When one Au atom on free-standing monolayer 1H-WS2 with one S vacancy in the upper face is calculated with HSE06+rVV10 on r²SCAN+rVV10 geometries (remark: the same calculation in r2SCAN+rVV10 missed its lab check), the binding energy at the global-minimum site with respect to the free atom, positive if bound is 2.93 eV, the saddle-point energy for passing through, measured from the free-atom limit is 3.71 eV, the relative energy of the deepest site (zero: adatom on pristine sheet) is -2.20 eV and the relative energy of the pass-through transition state (zero: adatom on pristine sheet) is 4.44 eV. We ran HSE06 ΔSCF on r²SCAN+rVV10 geometries on a surface Hf atom (bonded to 6 O, and to O of the adsorbate; 1.1 Å below the adsorbate-free surface's top heavy atom) beside the adsorbed product of the step O-Hf(NEtMe)3* + H2O → O-Hf(NEtMe)2(OH)* + HNEtMe (earlier: Hf(NEtMe)4 binds at O-H and loses NEtMe as HNEtMe) on hydroxylated m-HfO₂(001) slab with 7.6 bridge-bonded OH per nm² of surface (adsorbed at a surface density of 0.95 × 10¹⁴ per cm²) (remark: its lab check passed, but had no case like this; its calibration, in a metal, may not carry over; the product may have lower forms; less sure for a transition metal in a compound) and found that its Hf 4f7/2 core-electron binding energy (CEBE) from the adsorbate-free substrate's vacuum level on a scale anchored to one measured line is 21.30 eV. When gaseous Ni(OH)2 (name: dihydroxonickel) is calculated with ωB97M-V without VV10//ωB97X-D3(BJ), the electric dipole moment is 0.01 D. When Rh₂Ga₉ in Pc, No. 7 (geometry optimized at the r²SCAN level, axis convention b < a < c) is calculated with r²SCAN + Boltzmann transport with a constant mean free path (remark: this method missed its lab check; the bands' parts of the mean Hall coefficient nearly cancel, so unequal scattering could change even its sign), the ordinary ⟨R_H⟩ (295 K, B → 0, orientation average) is -0.711 ×10⁻¹⁰ m³/C. When the reaction Al(Me-amd)Cl2* → Al(Me-amd)Cl* + Cl* on Al-terminated RuAl(100) (Me-amd: N,N'-dimethylacetamidinate) is calculated with harmonic transition-state theory on rev-vdW-DF2 (remark: this method missed its lab check on barriers), the log10(k_1/s⁻¹), forward step, T = 200 °C is 8.6, the log10(k_1/s⁻¹), forward step, T = 300 °C is 9.5, the log10(k_1/s⁻¹), forward step, T = 400 °C is 10.1, the log₁₀(k_−1/s⁻¹), reverse step, per site with θ = 1 for each reacting adsorbate, T = 300 °C is 12.6 and the log10 γ at 300 °C, γ = reaction probability per gas-surface collision is 0.0. We ran transition-state theory on HSE06-D3(BJ)//r²SCAN+rVV10 on the reaction O-Si(OEt)3* → O-Si(OH)(OEt)2* + CH2=CH2 (alkene elimination; following O-H* + Si(OEt)4 → O-Si(OEt)3* + EtOH; the grafted Si is bonded to one O of the surface) on SiO₂(101) surface (α-cristobalite) bearing 4.9 OH/nm² as single silanols (surface cell area 1.63 nm²) (remark: not checked against measurements) and found that its base-10 logarithm of the barrier-crossing rate constant in s⁻¹ at 100 °C is -15.6, its base-10 logarithm of the barrier-crossing rate constant in s⁻¹ at 200 °C is -9.6, its base-10 logarithm of the barrier-crossing rate constant in s⁻¹ at 300 °C is -5.7 and its base-10 logarithm of the barrier-crossing rate constant in s⁻¹ at 400 °C is -2.9. We ran transition-state theory on optB88-vdW//r²SCAN+rVV10 on HfCl4 adsorbed on a full inhibitor layer of (dimethylamino)trimethylsilane (bound by SiMe3(NMe2) + H* → SiC3H9* + C2H7N; 3.9 per nm²), less one molecule per cell, on a-Ta₂O₅ slab with 4.7 surface OH per nm² (1.27 nm² surface unit cell) (remark: not checked against measurements; one patch of a glass that a learned potential made; the slab has a lower form; with estimated vibrations) and found that its Arrhenius E_a for molecular desorption at 250 °C is 0.80 eV, its log10 of the rate coefficient for molecular desorption in s⁻¹ at 150 °C is 8.0, its log10 of the rate coefficient for molecular desorption in s⁻¹ at 250 °C is 9.8 and its log10 of the rate coefficient for molecular desorption in s⁻¹ at 350 °C is 11.0. When an adlayer of atomic N on Si/Ti-terminated C54-TiSi2(131) (axes a < b < c) (1.11 nm² cell) is calculated with RPBE//rev-vdW-DF2 (remark: not checked against measurements; the surface itself rearranges; lies above a mixture of thinner and denser layers in rev-vdW-DF2; may be far too high, as forms that rebuild the surface were set aside), the mean formation energy per adsorbate at 15.4 per nm², against N₂(g) is -0.63 eV. When the gas-phase dissociative electron attachment e⁻ + (CH2SiH2)3 → C3H11Si3⁻ (SMILES [CH]1[SiH2]C[SiH2]C[SiH2]1) + H (parent molecule: 1,3,5-trisilacyclohexane) is calculated with PBE0-D3(BJ)//ωB97X-D3(BJ) (remark: not checked against measurements), the thermochemical threshold at 0 K is 2.31 eV. We ran RPBE//rev-vdW-DF2 on AlH₂(CH₃) adsorbed on the Al/Ni termination of NiAl(110) (remark: the same calculation in rev-vdW-DF2 missed its lab check on binding energies) and found that its Gibbs free energy change on adsorption (harmonic) at 200 °C and 10 Pa is -0.27 eV, its Gibbs free energy change on adsorption (harmonic) at 300 °C and 10 Pa is 0.00 eV and its Gibbs free energy change on adsorption (harmonic) at 400 °C and 10 Pa is 0.26 eV. When L12 Pt3In in Pm-3m (r2SCAN structure) is calculated with DFT (PBEsol), the product of bulk resistivity and electron mean free path, ρ₀λ, for constant mean free path is 9.66 ×10⁻¹⁶ Ω m². When a titanium trialuminide(100) slab in I4/mmm, No. 139 (axes: 3.8 × 3.8 × 8.6 Å) is calculated with r²SCAN+rVV10//rev-vdW-DF2 (remark: not checked against measurements), the electron work function is 4.5 eV.